{"compound": "Pt2CoNi9", "space_group": "P4/mmm", "method": "MACE-MPA-0 (machine-learned potential)", "heat of formation [eV atom⁻¹]": -0.04}
{"compound": "rhombohedral arsenic", "system": "1 GPa", "method": "r²SCAN+D3(BJ)", "(V − V0)/V0 [%]": -2.862}